DFT results

Crystal & Case & Method & Remark & Result \\
\hline
In-Ga-O in the amorphous phase (In:Ga at. ratio 1:2) & O atom (bonded to 1 In and 2 Ga at 1.84 to 2.22 Å), quenched sample no. 8, free of defects & HSE06 on r2SCAN geometries & such values missed their lab check; a learned potential made the glass & electric quadrupole coupling constant C_Q of the O-17 nucleus 4.66 MHz \\
Ga-Zn-O in the amorphous phase (Ga:Zn at. ratio 5:1) & O atom (bonded to 2 Ga and 1 Zn; 3.78 Å from the defect) at interstitial H (charge -1; as a hydroxyl; nearest metals Ga at 2.5 Å, Ga at 2.5 Å, Ga at 2.5 Å, Zn at 2.6 Å and Ga at 3.2 Å) & HSE06 on r2SCAN geometries & such values missed their lab check; a learned potential made the glass; metals trap two of the electrons; the sign means little, as η is near 1 & electric quadrupole coupling constant C_Q of the O-17 nucleus -4.57 MHz \\
In-Zn-O in the amorphous phase (In:Zn at. ratio 5:1) & O atom (bonded to 2 In and 1 Zn; 2.81 Å from the defect) at an O vacancy holding one H (charge +1; as H on metal; the missing O was bonded to 2 In and 1 Zn; nearest metals Zn at 1.9 Å, In at 2.2 Å, In at 2.5 Å, Zn at 3.2 Å and In at 3.2 Å) & HSE06 on r2SCAN geometries & such values missed their lab check; a learned potential made the glass & electric quadrupole coupling constant C_Q of the O-17 nucleus -4.12 MHz \\
Ga2O3 in the amorphous state & O atom (bonded to 3 Ga; 2.99 Å from the defect) at an O vacancy (charge 0; the missing O was bonded to 3 Ga; nearest metals Ga at 1.4 Å, Ga at 1.8 Å, Ga at 2.2 Å, Ga at 2.8 Å and Ga at 3.0 Å) & HSE06 on r2SCAN geometries & such values missed their lab check; a learned potential made the glass & electric quadrupole coupling constant C_Q of the O-17 nucleus 4.67 MHz \\
In-Zn-O in the amorphous phase (In:Zn at. ratio 2:1) & O atom (bonded to 2 In and 2 Zn; 3.70 Å from the defect) at interstitial H (charge -1; as H on metal; nearest metals Zn at 1.6 Å, Zn at 2.2 Å, Zn at 2.7 Å, In at 2.8 Å and Zn at 3.0 Å) & DFT-r2SCAN & such values missed their lab check; a learned potential made the glass; usually not the lowest form at this charge; includes a lasting rearrangement of the glass & electric quadrupole coupling constant C_Q of the O-17 nucleus -2.48 MHz; quadrupolar asymmetry 0.42 \\
amorphous In-Ga-Zn oxide (In:Ga:Zn = 1:2:1) & O atom (bonded to 1 In and 2 Ga at 1.84 to 2.18 Å), defect-free, quenched sample 7 & DFT-r2SCAN & such values missed their lab check; a learned potential made the glass & electric quadrupole coupling constant C_Q of the O-17 nucleus 4.77 MHz; quadrupolar asymmetry 0.82 \\
In2O3 in the amorphous state & O atom (bonded to 3 In; 3.54 Å from the defect) at an O vacancy (charge 0; the missing O was bonded to 4 In; nearest metals In at 1.8 Å, In at 1.9 Å, In at 2.2 Å, In at 2.9 Å and In at 3.5 Å) & LAK on r2SCAN geometries & such values missed their lab check; a learned potential made the glass; it may ionize in a larger cell & electric quadrupole coupling constant C_Q of the O-17 nucleus 4.77 MHz \\
Ga-Zn-O in the amorphous phase (Ga:Zn at. ratio 2:1) & O atom (bonded to 2 Ga and 1 Zn; 2.07 Å from the defect) at interstitial H (charge +1; as a hydroxyl; nearest metals Ga at 2.5 Å, Ga at 2.6 Å, Ga at 2.7 Å, Zn at 2.9 Å and Ga at 2.9 Å) & HSE06 on r2SCAN geometries & such values missed their lab check; a learned potential made the glass; includes a lasting rearrangement of the glass & electric quadrupole coupling constant C_Q of the O-17 nucleus 4.96 MHz \\
Ga-Zn-O in the amorphous phase (Ga:Zn at. ratio 1:2) & O atom (bonded to 1 Ga and 3 Zn; 3.43 Å from the defect) at interstitial H (charge +1; as a hydroxyl; nearest metals Zn at 2.3 Å, Zn at 2.5 Å, Ga at 2.6 Å, Zn at 2.8 Å and Zn at 2.9 Å) & LAK on r2SCAN geometries & such values missed their lab check; a learned potential made the glass & electric quadrupole coupling constant C_Q of the O-17 nucleus -3.85 MHz \\
amorphous In-Ga-Zn-O (In:Ga:Zn = 1:4:1) & O atom (bonded to 2 In and 2 Ga; 2.99 Å from the defect) at an O vacancy holding two H (charge 0; as two H on metals; the missing O was bonded to 1 In, 1 Ga and 2 Zn; nearest metals Zn at 1.9 Å, Zn at 2.0 Å, In at 2.2 Å, Ga at 2.3 Å and Ga at 3.6 Å) & HSE06 on r2SCAN geometries & such values missed their lab check; a learned potential made the glass; includes a lasting rearrangement of the glass & electric quadrupole coupling constant C_Q of the O-17 nucleus -2.80 MHz \\
amorphous In-Zn oxide (In:Zn = 1:2) & O atom (bonded to 3 In and 1 Zn; 2.37 Å from the defect) at an O vacancy with two H 4.1 and 4.2 Å away (charge 0; as two H on metals; the missing O was bonded to 4 In; the metals nearest to the vacant site are In at 2.3 Å, In at 2.6 Å, In at 2.6 Å, In at 2.8 Å and Zn at 3.0 Å) & LAK on r2SCAN geometries & such values missed their lab check; a learned potential made the glass & electric quadrupole coupling constant C_Q of the O-17 nucleus 2.60 MHz \\
amorphous In-Ga-Zn-O (In:Ga:Zn = 1:3:6) & O atom (bonded to 2 In and 2 Zn; 3.49 Å from the defect) at an O vacancy with one H 2.9 Å away (charge -1; as H on metal; the missing O was bonded to 1 Ga and 3 Zn; the metals nearest to the vacant site are Zn at 1.7 Å, Ga at 1.7 Å, Zn at 1.7 Å, Zn at 2.6 Å and Zn at 2.9 Å) & LAK on r2SCAN geometries & such values missed their lab check; a learned potential made the glass; metals trap two of the electrons, and in HSE06 such forms are almost never as stable as charge +1 & electric quadrupole coupling constant C_Q of the O-17 nucleus -1.97 MHz \\
amorphous In-Ga-Zn oxide (In:Ga:Zn = 5:1:3) & O atom (bonded to 3 In and 1 Zn at 2.07 to 2.29 Å), defect-free, quenched sample 6 & DFT-r2SCAN & such values missed their lab check; a learned potential made the glass & electric quadrupole coupling constant C_Q of the O-17 nucleus 3.78 MHz; quadrupolar asymmetry 0.52 \\
Ga-Zn-O in the amorphous phase (Ga:Zn at. ratio 1:1) & O atom (bonded to 2 Ga and 2 Zn; 3.03 Å from the defect) at an O vacancy holding one H (charge +1; as H on metal; the missing O was bonded to 1 Ga and 2 Zn; nearest metals Zn at 1.6 Å, Zn at 1.9 Å, Ga at 2.8 Å, Ga at 3.2 Å and Ga at 3.4 Å) & HSE06 on r2SCAN geometries & such values missed their lab check; a learned potential made the glass; includes a lasting rearrangement of the glass; the sign means little, as η is near 1 & electric quadrupole coupling constant C_Q of the O-17 nucleus 3.11 MHz \\
In-Zn-O in the amorphous phase (In:Zn at. ratio 1:5) & O atom (bonded to 4 Zn; 3.85 Å from the defect) at interstitial H (charge -1; as a hydroxyl; nearest metals Zn at 2.3 Å, Zn at 2.3 Å, Zn at 2.5 Å, Zn at 2.5 Å and In at 2.6 Å) & HSE06 on r2SCAN geometries & such values missed their lab check; a learned potential made the glass; it may ionize in a larger cell; metals trap two of the electrons, and in HSE06 such forms are almost never as stable as charge +1 & electric quadrupole coupling constant C_Q of the O-17 nucleus 4.35 MHz \\
In-Ga-O in the amorphous phase (In:Ga at. ratio 1:5) & O atom (bonded to 1 In and 2 Ga; 3.19 Å from the defect) at interstitial H (charge -1; as H on metal; nearest metals Ga at 1.5 Å, In at 2.5 Å, Ga at 2.8 Å, Ga at 2.9 Å and Ga at 3.2 Å) & DFT-r2SCAN & such values missed their lab check; a learned potential made the glass; usually not the lowest form at this charge & electric quadrupole coupling constant C_Q of the O-17 nucleus 5.23 MHz; quadrupolar asymmetry 0.28 \\
a-InGaZnO4 (cooling rate 3 K/ps) & O atom (bonded to 2 In, 1 Ga and 1 Zn; to 2 In and 1 Ga without the defect; 3.72 Å from the defect) at interstitial H (charge +1; as a hydroxyl; nearest metals Zn at 2.3 Å, Zn at 2.4 Å, Zn at 2.5 Å, Ga at 2.6 Å and In at 2.9 Å) & LAK on r2SCAN geometries & such values missed their lab check; a learned potential made the glass; includes a lasting rearrangement of the glass & electric quadrupole coupling constant C_Q of the O-17 nucleus -1.43 MHz \\
amorphous In-Ga-Zn-O (In:Ga:Zn = 3:2:1) & O atom (bonded to 2 Ga and 1 Zn; 3.72 Å from the defect) at an O vacancy (charge 0; the missing O was bonded to 1 In, 1 Ga and 2 Zn; nearest metals Ga at 1.7 Å, Zn at 2.0 Å, In at 2.4 Å, Zn at 2.5 Å and Ga at 3.2 Å) & DFT-r2SCAN & such values missed their lab check; a learned potential made the glass & electric quadrupole coupling constant C_Q of the O-17 nucleus 5.43 MHz; quadrupolar asymmetry 0.30 \\
In-Zn-O in the amorphous phase (In:Zn at. ratio 1:1) & O atom (bonded to 2 In and 2 Zn; 2.85 Å from the defect) at an O vacancy with one H 4.6 Å away (charge -1; as H on metal; the missing O was bonded to 3 In and 1 Zn; the metals nearest to the vacant site are In at 1.7 Å, In at 2.3 Å, In at 2.5 Å, In at 2.5 Å and Zn at 3.5 Å) & HSE06 on r2SCAN geometries & such values missed their lab check; a learned potential made the glass; it may ionize in a larger cell; metals trap two of the electrons, and in HSE06 such forms are almost never as stable as charge +1 & electric quadrupole coupling constant C_Q of the O-17 nucleus -1.64 MHz \\
In-Ga-O in the amorphous phase (In:Ga at. ratio 2:1) & O atom (bonded to 3 In and 1 Ga; 2.99 Å from the defect) at an O vacancy (charge 0; the missing O was bonded to 4 In; nearest metals In at 1.7 Å, In at 1.9 Å, In at 2.3 Å, In at 2.4 Å and Ga at 3.5 Å) & DFT-r2SCAN & such values missed their lab check; a learned potential made the glass; it may ionize in a larger cell & electric quadrupole coupling constant C_Q of the O-17 nucleus 3.63 MHz; quadrupolar asymmetry 0.60 \\
In-Zn-O in the amorphous phase (In:Zn at. ratio 1:3) & O atom (bonded to 1 In and 3 Zn; 1.96 Å from the defect) at interstitial H (charge +1; as a hydroxyl; nearest metals Zn at 2.3 Å, Zn at 2.5 Å, Zn at 2.5 Å, Zn at 2.5 Å and In at 2.6 Å) & HSE06 on r2SCAN geometries & such values missed their lab check; a learned potential made the glass & electric quadrupole coupling constant C_Q of the O-17 nucleus 0.95 MHz \\
amorphous In-Ga-Zn oxide (In:Ga:Zn = 2:3:1) & O atom (neighbours Ga at 1.83 Å (which has 4 O), In at 2.11 Å (5 O), In at 2.13 Å (4 O); 2.59 Å from the defect) at an O vacancy holding one H (charge +1; as H on metal; the missing O was bonded to 3 In; nearest metals In at 2.0 Å, In at 2.1 Å, In at 2.4 Å, Ga at 3.1 Å and Zn at 3.3 Å) & HSE06 on r2SCAN geometries & such values missed their lab check; a learned potential made the glass & electric quadrupole coupling constant C_Q of the O-17 nucleus 5.48 MHz; quadrupolar asymmetry 0.56 \\
amorphous In-Ga-Zn-O (In:Ga:Zn = 2:1:3) & O atom (bonded to 2 In and 1 Ga; 3.26 Å from the defect) at an O vacancy (charge 0; the missing O was bonded to 2 In, 1 Ga and 1 Zn; nearest metals In at 1.7 Å, Zn at 1.9 Å, Ga at 2.1 Å, In at 2.7 Å and Zn at 3.7 Å) & HSE06 on r2SCAN geometries & such values missed their lab check; a learned potential made the glass & electric quadrupole coupling constant C_Q of the O-17 nucleus 5.75 MHz \\
amorphous In-Ga-Zn oxide (In:Ga:Zn = 1:3:2) & O atom (bonded to 2 In and 2 Zn; 2.99 Å from the defect) at an O vacancy (charge 0; the missing O was bonded to 1 In and 2 Zn; nearest metals Zn at 1.8 Å, In at 1.8 Å, Zn at 1.8 Å, In at 3.4 Å and In at 3.4 Å) & DFT-r2SCAN & such values missed their lab check; a learned potential made the glass & electric quadrupole coupling constant C_Q of the O-17 nucleus -0.77 MHz; quadrupolar asymmetry 0.70 \\
amorphous In-Ga-Zn-O (In:Ga:Zn = 2:1:2) & O atom (bonded to 1 In, 1 Ga and 1 Zn; 3.66 Å from the defect) at interstitial H (charge +1; as a hydroxyl; nearest metals Zn at 2.4 Å, Zn at 2.4 Å, In at 2.5 Å, In at 2.6 Å and Ga at 2.7 Å) & HSE06 on r2SCAN geometries & such values missed their lab check; a learned potential made the glass & electric quadrupole coupling constant C_Q of the O-17 nucleus 4.87 MHz \\
In-Ga-O in the amorphous phase (In:Ga at. ratio 1:1) & O atom (bonded to 2 In and 1 Ga; 3.12 Å from the defect) at interstitial H (charge -1; as a hydroxyl; nearest metals Ga at 2.5 Å, In at 2.5 Å, In at 2.7 Å, In at 2.7 Å and In at 2.8 Å) & DFT-r2SCAN & such values missed their lab check; a learned potential made the glass; it may ionize in a larger cell; metals trap two of the electrons, and in HSE06 such forms are almost never as stable as charge +1; includes a lasting rearrangement of the glass & electric quadrupole coupling constant C_Q of the O-17 nucleus 5.26 MHz; quadrupolar asymmetry 0.45 \\